1. β-Si3N4(0001) surface with 6.0 NH2 and 6.0 NH groups per nm², etch step (*N)2SiF2 + NH3(g) → (*N)SiF2(NH2) + *NH (NH3 breaking the Si-N back bond; once the site has reacted with 1 HF; the site also has a dative bond to *NH2), A = 1.50 nm² per surface cell: RPBE//r²SCAN+rVV10 (remark: r2SCAN+rVV10 missed its lab check on barriers) activation energy from the adsorbed state 1.76 eV, relative energy of the transition state, with the separated reactants as zero 1.66 eV
2. amorphous Si2N2O substrate exposing 1.7 NH2, 3.4 OH and 3.4 NH sites per square nanometer, reaction O-H* + SnCl4 → O-SnCl3* + HCl, slab cell with a surface area of 1.18 nm²: r²SCAN+rVV10 (remark: this method missed its lab check on barriers; its edge-sharing tetrahedra may be unusually reactive; one patch of a glass that a learned potential made; the slab has a lower form) activation barrier from the adsorbed state 0.97 eV, transition-state level, with the zero of energy at the separated reactants -0.42 eV
3. amorphous-state AlOF, reaction Al* + 3 F* + H2(g) → Al vacancy + AlHF2(g) + HF(g) at a top Al atom (originally bonded to 4 F and 2 O), rebuilt surface, 1.39 nm² simulation cell: rev-vdW-DF2//r²SCAN+rVV10 (remark: r2SCAN+rVV10 missed its lab check on which materials etch; one site of one small amorphous model) overall reaction energy per atom removed 6.19 eV
4. Pt (Fm-3m, no. 225), free-standing [110] nanowire (d = 1.26 nm), 23 atoms per unit cell, T = 300 K, transport along the wire axis: r²SCAN on rescaled PBEsol geometries (remark: not checked against measurements) ballistic conductance 22.0 G₀, ballistic conductance normalised to cross-sectional area 1.34 ×10¹⁵ S/m², ballistic G/A as a fraction of the bulk value 0.661, electrical conductivity normalized to the bulk value for the same constant relaxation time 0.526
5. gas-phase dissociative electron attachment e⁻ + MgCpBr → MgCp + Br⁻: B2GP-PLYP-D3(BJ)//ωB97X-D3(BJ) (remark: not checked against measurements) thermochemical threshold at 0 K 1.02 eV
6. amorphous WO3 with 4.1 OH per nm² (a model of tungsten's native oxide), bis(ethylcyclopentadienyl)ruthenium adsorbed on a full inhibitor layer of acetic acid (bound by AcOH + OH* → C2H3O2* + H2O; 3.4 per nm²), less one molecule per cell,, 1.46 nm² cell, gas at 10 Pa: transition-state theory on optB88-vdW//r²SCAN+rVV10 (remark: not checked against measurements; its electronic state is in doubt; one patch of a glass that a learned potential made; with estimated vibrations) lg θ_eq for molecular adsorption at 250 °C, with no reactions considered -2.9
7. gaseous TaMeCl, name: chloro(methyl)tantalum: B2GP-PLYP-D3(BJ)//ωB97X-D3(BJ) (remark: the doublet is spin-contaminated, so the true gap may differ much; a ground state's spin is unsure) ΔE_elec (doublet − quartet) 0.03 eV
8. gaseous Zr(OiPr)3⁻, anion of: triisopropoxozirconium: ωB97M-V//ωB97X-D3(BJ) multiplicity of the electronic ground state 1
9. amorphous SiO2 with 4.1 Si-CH3 per nm², C atom (in C2H4O; bonded to 3 H and C) of reacted MeCHO (turned into C3H7O (with CH3 from the slab, on Si)), coverage 0.69 per nm²: r²SCAN+rVV10 (remark: one small patch, and a learned potential made the glass; other products may be lower) bond length d(C-H) 1.09 Å, bond length d(C-C) 1.51 Å, vertical position with respect to the top non-H surface atom prior to adsorption 0.3 Å
10. NbRh3 (P6_3/mmc, no. 194), single-crystalline, specularity parameter p = 0, average over crystal orientations: RPBE + a Boltzmann size-effect model (remark: not checked against measurements; its bulk resistivity comes from a calculation that missed its lab check) electrical resistivity as a 5 nm thin film at 295 K 22.0 uOhm cm, electrical resistivity as a 10 nm thin film at 295 K 17.1 uOhm cm, electrical resistivity as a 20 nm thin film at 295 K 14.5 uOhm cm, electrical resistivity as a 50 nm thin film at 295 K 13.0 uOhm cm
11. vacancy-compensated Y-doped Pca2₁ ZrO2, Y on 6.25% of cation sites and vacancies on 1.56% of O sites, epitaxially strained to the (001) plane of the polar phase at +3% biaxial strain, in its own lowest-energy orientation, single Zr30Y2O63 SQS: LDA (remark: not checked against measurements) energy relative to the polar orthorhombic Pca2_1 film -22.3 meV per formula unit
12. gas-phase dissociative electron attachment e⁻ + CoMe2 → CoMe⁻ + CH3: ωB97M-V//ωB97X-D3(BJ) (remark: not checked against measurements; a ground state's spin is unsure) thermochemical threshold at 0 K 1.59 eV
13. amorphous Ga-Zn oxide (Ga:Zn = 1:1), Zn atom (bonded to 4 O; 3.16 Å from the defect) at interstitial H (charge -1; as a hydroxyl; nearest metals Ga at 2.4 Å, Zn at 2.4 Å, Zn at 2.7 Å, Zn at 3.1 Å and Zn at 3.2 Å): LAK on r²SCAN geometries (remark: such values missed their lab check; a learned potential made the glass; metals trap two of the electrons, and in HSE06 such forms are almost never as stable as charge +1; includes a lasting rearrangement of the glass) ⁶⁷Zn NMR quadrupolar coupling parameter C_Q 12.8 MHz
14. the gas-phase dissociative ionization e⁻ + IrO2Cl2 → IrOCl2⁺ + O + 2 e⁻: B2GP-PLYP-D3(BJ)//ωB97X-D3(BJ) (remark: not checked against measurements; spin-contaminated) thermochemical threshold at 0 K 12.52 eV
15. bond scission of adsorbed CHC(CH)NCH that gives CHCCH* and HCN* on the Si-terminated (111) surface of CoSi2: rev-vdW-DF2 (remark: this method missed its lab check) activation energy from the adsorbed reactant 0.91 eV
16. a free-standing (0001) film of 7 cation layers cut from α (corundum, R-3c) Al2O3, indexed on a 4.8 × 4.8 × 13.0 Å cell, 2×2 cell, bare, doped with 1 Y for Al per 78 Å² cell, dopants in the second cation layer: r²SCAN on r²SCAN+rVV10 geometries (remark: not checked against measurements) solution energy (taking up bixbyite Y2O3 and giving off corundum) 2.574 eV per Y, Δ(E_vac,near − E_vac,far) on doping (faces near to and far from the dopants) -0.19 eV
17. the Σ3 (112)[1-10] symmetric tilt grain boundary in diamond-cubic Si: HSE (remark: not checked against measurements; a lower structure may exist) separation work 2.97 J/m2
18. gas-phase protolysis Ru(C2H5)Cp(CO)2 + CH3OH → Ru(C2H5)(CH3O)(CO)2 + CpH: transition-state theory with Eckart tunneling on PBE0-D3(BJ)//ωB97X-D3(BJ) (remark: the same calculation in ωB97M-V missed its lab check on rates; part of the path wasn't followed, so the barrier may be higher) log₁₀ of the rate coefficient in cm³ molecule⁻¹ s⁻¹ at 100 °C in the high-pressure limit -32.8, log₁₀ of the rate coefficient in cm³ molecule⁻¹ s⁻¹ at 200 °C in the high-pressure limit -29.0, log₁₀ of the rate coefficient in cm³ molecule⁻¹ s⁻¹ at 300 °C in the high-pressure limit -26.5, log₁₀ of the rate coefficient in cm³ molecule⁻¹ s⁻¹ at 400 °C in the high-pressure limit -24.7
19. amorphous In-Ga-O with In:Ga = 1:1, O atom (bonded to 1 In and 2 Ga at 1.86 to 2.11 Å), defect-free, melt-quenched sample 4: r²SCAN with semicore states (remark: such values missed their lab check; a learned potential made the glass) C_Q (e²qQ/h) of ¹⁷O 5.44 MHz
20. interstitial B at the coincidence interface of NiAl(110) with two sheets of graphene, 1 solute atom/1.04 nm², supercell matching 9:20 surface cells, rotation θ = 30°, ε(graphene) = 0.8%, -1.2%: r²SCAN+rVV10 (remark: not checked against measurements; an idealized interface, with no sites tried inside the graphene) segregation energy at the most stable site, relative to an interstitial site in bulk NiAl (negative = favourable) -2.36 eV
21. clean TiN (100) facet, reaction MoO2Br2 → MoO2Br* + Br*, slab cell with a surface area of 1.16 nm²: r²SCAN+rVV10 (remark: this method missed its lab check on barriers) activation barrier from the adsorbed state 0.67 eV, transition-state level, with the zero of energy at the separated reactants -4.20 eV
22. gaseous SOBr, name: bromooxosulfur: binary-encounter-Bethe (BEB) theory on Hartree-Fock orbitals with an ωB97M-V threshold (remark: not checked against measurements) σ_ion (total, electron impact, 10 eV) 0.0321 Å², σ_ion (total, electron impact, 12 eV) 0.205 Å², σ_ion (total, electron impact, 15 eV) 1.16 Å², σ_ion (total, electron impact, 20 eV) 2.87 Å², σ_ion (total, electron impact, 30 eV) 5.35 Å², σ_ion (total, electron impact, 50 eV) 7.42 Å²
23. W (Im-3m), B trapped at a vacancy: r²SCAN+rVV10 on rescaled r²SCAN geometries (remark: not checked against measurements) log10 of the vacancy-to-host-atom ratio at which half of the boron is trapped at 100 °C -42.8, log10 of the vacancy-to-host-atom ratio at which half of the boron is trapped at 400 °C -24.2, log10 of the vacancy-to-host-atom ratio at which half of the boron is trapped at 800 °C -15.7
24. aqueous species Ga(NH3)2(OH)(H2O)3²⁺, octahedral coordination, spin singlet: B3LYP-D4/C-PCM with 12 explicit outer waters average Ga–N(NH₃) bond distance 2.066 Å, mean Ga–O(hydroxo) distance 1.937 Å, mean Ga–O(water) bond distance 2.059 Å, number of H-bonds donated to outer-shell waters 8, number of solute–outer water hydrogen bonds with the solute as acceptor 2